DFT results

formula, space group, case, method, relaxed interlayer distance between layers 1 and 2 from the top [Å], relaxed interlayer distance between layers 2 and 3 from the top [Å], relaxed interlayer distance between layers 3 and 4 from the top [Å]
MoSi₂ (moly disilicide), I4/mmm, "free-standing (110) slab, 2.94 nm thick,, 13 atomic layers, with 5.6 H atoms/nm² adsorbed in an ordered layer on the top face", r2SCAN, 2.255, 2.273, 2.264